DFT results

We ran rev-vdW-DF2//r²SCAN+rVV10 on the ligand transfer Cl* + HBr → Br* + HCl, which hands Br to a top Hf atom (originally bonded to 4 O and 3 Cl) on chlorinated m-HfO₂(1̄11), Cl areal density 9.2 × 10¹⁴ cm⁻² (lateral cell area of 1.31 nm²) (remark: r2SCAN+rVV10 missed its lab check on barriers; a lower path may exist; includes the strain of a crowded layer) and found that its E_a from the adsorbed state is 1.42 eV, its saddle-point energy relative to the separated reactants is 1.22 eV and its effective activation energy E_a,eff (largest uphill climb from any state to a later one, desorption included) is 1.42 eV.